DFT results

According to DFT (r2SCAN), a neutral N vacancy (next to 2 Al) in InAl2N3 [Imm2] (54-atom cell) has a calculated widest gap near the Fermi level of 1.675 eV and a calculated gap between filled and empty levels of 0.256 eV.